B4 Ba5 O14 Te1 (No. 128) was studied in DFT-r2SCAN, where its vibrational Helmholtz free energy at 50 K equals 82 meV atom⁻¹, its vibrational Helmholtz free energy at 100 K equals 79 meV atom⁻¹, its vibrational Helmholtz free energy at 200 K equals 67 meV atom⁻¹, its vibrational Helmholtz free energy at 298 K equals 48 meV atom⁻¹, its vibrational Helmholtz free energy at 600 K equals -43 meV atom⁻¹ and its vibrational Helmholtz free energy at 1000 K equals -216 meV atom⁻¹. barysilite (Pb8MnSi6O21) was studied in r2SCAN+U, where its vibrational Helmholtz free energy at 50 K equals 70 meV atom⁻¹, its vibrational Helmholtz free energy at 100 K equals 67 meV atom⁻¹, its vibrational Helmholtz free energy at 200 K equals 54 meV atom⁻¹, its vibrational Helmholtz free energy at 298 K equals 33 meV atom⁻¹, its vibrational Helmholtz free energy at 600 K equals -67 meV atom⁻¹ and its vibrational Helmholtz free energy at 1000 K equals -252 meV atom⁻¹. Bi2(SO4)(TeO3)2 (C2/c) was studied in DFT-r2SCAN, where its vibrational Helmholtz free energy at 50 K equals 68 meV atom⁻¹, its vibrational Helmholtz free energy at 100 K equals 65 meV atom⁻¹, its vibrational Helmholtz free energy at 200 K equals 51 meV atom⁻¹, its vibrational Helmholtz free energy at 298 K equals 30 meV atom⁻¹, its vibrational Helmholtz free energy at 600 K equals -72 meV atom⁻¹ and its vibrational Helmholtz free energy at 1000 K equals -261 meV atom⁻¹. YAgP2Se6 (P-31c) was studied in r2SCAN+rVV10, where its vibrational Helmholtz free energy at 50 K equals 31 meV atom⁻¹, its vibrational Helmholtz free energy at 100 K equals 24 meV atom⁻¹, its vibrational Helmholtz free energy at 200 K equals 0.0 meV atom⁻¹, its vibrational Helmholtz free energy at 298 K equals -35 meV atom⁻¹, its vibrational Helmholtz free energy at 600 K equals -185 meV atom⁻¹ and its vibrational Helmholtz free energy at 1000 K equals -443 meV atom⁻¹. Within DFT-r2SCAN, BaLu2O4 (Fd-3m) is found to have a vibrational Helmholtz free energy at 50 K of 50 meV atom⁻¹, a vibrational Helmholtz free energy at 100 K of 48 meV atom⁻¹, a vibrational Helmholtz free energy at 200 K of 34 meV atom⁻¹, a vibrational Helmholtz free energy at 298 K of 12 meV atom⁻¹, a vibrational Helmholtz free energy at 600 K of -95 meV atom⁻¹ and a vibrational Helmholtz free energy at 1000 K of -294 meV atom⁻¹. Au1 Cu1 In2 Te4 (No. 82) was studied in r2SCAN+rVV10, where its vibrational Helmholtz free energy at 50 K equals 18 meV atom⁻¹, its vibrational Helmholtz free energy at 100 K equals 10 meV atom⁻¹, its vibrational Helmholtz free energy at 200 K equals -21 meV atom⁻¹, its vibrational Helmholtz free energy at 298 K equals -64 meV atom⁻¹, its vibrational Helmholtz free energy at 600 K equals -239 meV atom⁻¹ and its vibrational Helmholtz free energy at 1000 K equals -530 meV atom⁻¹. KNiGa2(PO4)3·2H2O (No. 15) was studied in r2SCAN+U, where its vibrational Helmholtz free energy at 50 K equals 124 meV atom⁻¹, its vibrational Helmholtz free energy at 100 K equals 122 meV atom⁻¹, its vibrational Helmholtz free energy at 200 K equals 115 meV atom⁻¹, its vibrational Helmholtz free energy at 298 K equals 101 meV atom⁻¹, its vibrational Helmholtz free energy at 600 K equals 30 meV atom⁻¹ and its vibrational Helmholtz free energy at 1000 K equals -112 meV atom⁻¹. Within DFT-r2SCAN, Au1 Na1 O8 S2 (No. 14) is found to have a vibrational Helmholtz free energy at 50 K of 88 meV atom⁻¹, a vibrational Helmholtz free energy at 100 K of 86 meV atom⁻¹, a vibrational Helmholtz free energy at 200 K of 75 meV atom⁻¹, a vibrational Helmholtz free energy at 298 K of 57 meV atom⁻¹, a vibrational Helmholtz free energy at 600 K of -29 meV atom⁻¹ and a vibrational Helmholtz free energy at 1000 K of -194 meV atom⁻¹.